First-principles data

We ran DFT-r2SCAN on a Si dangling bond (backed by two Si and one O) near the interface of HfO2 on Si(001) (0.6 Å into the Si from interface 2, the lower (001) face of Si against HfO2, total charge 0, reaction: Si-H + HF → Si-F + H2) (remark: one path at one site in one model; not checked against measurements) and found that its activation energy of the forward reaction is 1.12 eV, its reverse energy barrier is 2.38 eV and its ΔE = E_final − E_initial is -1.26 eV.